Calculated properties

1. cyclo[CCCH2CH2CCCH2CH2]_ad + O_ad → cyclo[CCCH2CH2CCCH2CH]_ad + OH_ad on the (100) surface of Ir: rev-vdW-DF2 (remark: not checked against measurements) reaction energy at infinite separation of the adsorbed species -0.20 eV
2. clean cobalt (0001) surface, ordered monolayer of the alcohol C10H5F17O (R-OH → RO* + ½ H2, R = 1H,1H,2H,2H-perfluorodecyl), 2.72 molecules per square nanometre, with 1 in the computational cell: optB88-vdW on rev-vdW-DF2 geometries (remark: not checked against measurements) energy of reaction per attached molecule starting from the unfunctionalised substrate and the gas (negative if downhill) -1.84 eV
3. second transition state in the aqueous cleavage of the Ge-O bond of Ge(GeH3)2(OH)-OGeH3 (a cluster model of germanium's native oxide) by H3PO4, 3 further explicit waters, etchant at 1 mol/L, associative path; at this point: H transfer: B3LYP-D4/C-PCM Ge–O(leaving group) distance 1.873 Å, absolute value of the imaginary frequency 482 cm-1
4. zinc-blende GaAs (#216), vacancy-boron pair (V_Ga–B_Ga), charge -1, spin 1, about Cs symmetry, nucleus: B with 4 As at 2.12 to 2.16 Å, part of the defect, 2.12 Å from the atom with the most spin: HSE06 (remark: in a test radical the isotropic part was over 25% off the all-electron value) smallest-magnitude principal value of the ¹¹B hyperfine tensor -2.15 MHz, principal ¹¹B hyperfine coupling constant with the second-largest absolute value -3.97 MHz, ¹¹B principal hyperfine component A_zz (largest in magnitude) -4.11 MHz, core-polarization correction to the ¹¹B Fermi-contact hyperfine coupling -0.10 MHz
5. supported Pd_3 cluster on bare InP(110), putative global minimum, including any reaction with the surface: r2SCAN+rVV10 (remark: it reacts with the surface, and a lower structure may well be missing) smallest Pd-Pd separation within the cluster 2.66 Å, shortest adsorbate–P(surface) distance 2.32 Å, cluster charge by Bader (QTAIM) partitioning -0.80 e, Σm_Hirshfeld over the cluster atoms (spin only) 0.0 Bohr magnetons, E_adh, frozen free-cluster reference (positive = bound) 9.13 eV
6. wurtzite AlN (#186), aluminum-site cobalt, charge -2, spin 1, about C1 symmetry, nucleus: N with 3 Al at 1.81 to 1.82 Å and 1 Co at 2.11 Å, 2.11 Å from the atom with the most spin: r2SCAN on HSE06 geometries (remark: in a test radical the isotropic part was over 25% off the all-electron value) isotropic hyperfine parameter A_iso of ¹⁴N 2.15 MHz, nitrogen-14 anisotropic hyperfine parameter (A∥ − a)/2 0.76 MHz
7. monoclinic HfO2 (#14), oxygen-site arsenic, O site with CN = 3, charge q = +1, As off-site after optimization, akin to a close interstitial–vacancy pair, carrier scattering excluded, defect conc. 1E20/cm³, temperature 300 K, RTA solution: PBEsol (partly with r2SCAN force constants) + T-matrix and Boltzmann transport (remark: the same calculation in r2SCAN missed its lab check on dopants that give free carriers; the defect's scattering is probably a little low; the host's anharmonic force constants fit less well than usual) frequency below which phonons contribute 50% of κ_L 2.2 THz, phonon mean free path Λ corresponding to a normalized cumulative thermal conductivity of 50% 22 nm
8. amorphous InGaZnO4 cooled from the melt at 3 K/ps, Zn atom (bonded to 4 O; 3.96 Å from the defect) at an O vacancy with one H 2.9 Å away (charge -1; as H on metal; the missing O was bonded to 3 In; the metals nearest to the vacant site are In at 1.9 Å, In at 1.9 Å, In at 2.0 Å, Zn at 2.9 Å and Ga at 3.5 Å): r2SCAN (remark: such values missed their lab check; a learned potential made the glass; metals trap two of the electrons, and in HSE06 such forms are almost never as stable as charge +1; includes a lasting rearrangement of the glass) ⁶⁷Zn quadrupole coupling constant (C_Q) 20.0 MHz, quadrupolar asymmetry parameter η_Q 0.79
9. SiO2(101) (α-cristobalite, 4.9 single silanols/nm²), loss peak (mostly the O-H stretch of OH bonded to Si) in the infrared difference spectrum (after less before, reacting groups only, field normal to the surface, 20 cm-1 line width) of the step O-SiMe3* + MoO2Cl2 → O-MoO2Cl* + SiMe3Cl (earlier: SiMe3(NMe2) binds at O-H and loses NMe2 as HNMe2), slab model with a cell area of 1.6 nm²: r2SCAN+rVV10 (remark: not checked against measurements; the product may have lower forms) decrease in IR intensity per cell (single-line equivalent, matched by peak height) 30 km/mol
10. bare InP(110), reaction Te (adatom) + P (top layer) → Te (top layer) + P (adatom) (an adatom's exchange into the top layer), 1.47 nm² simulation cell: r2SCAN+rVV10 (remark: not checked against measurements) reaction energy (ΔE_rxn) 0.29 eV
11. ligand redistribution NiCl2(g) + Al(C2H5)3(g) → Ni(C2H5)Cl(g) + Al(C2H5)2Cl(g): PW6B95-D3(BJ)//ωB97X-D3(BJ) (remark: not checked against measurements) enthalpy change of the reaction at 298 K -33.1 kJ mol⁻¹
12. a-Si3N4 with 4.3 NH2/nm² and 4.3 NH/nm², etch step (*N)2(*NH)Si(NH2) + HF(g) + H2O(g) → (*N)(*NH)SiF(NH2) + *NH + H2O(g) (HF breaking the Si-N back bond (to *N), with H2O as the proton's relay), scission of the 1.81 Å bond at the Si with starting Si-N bonds of 1.71, 1.71, 1.81 and 1.85 Å, in-plane cell area 1.16 nm²: HSE06-D3(BJ)//r2SCAN+rVV10 (remark: not checked against measurements; its edge-sharing tetrahedra may be unusually reactive; one patch of a glass that a learned potential made; one site of one small amorphous model; the surface is metastable, as it has a lower form) E(separated products) − E(separated reactants) -1.18 eV, reaction energy from separated reactants to adsorbed products -1.70 eV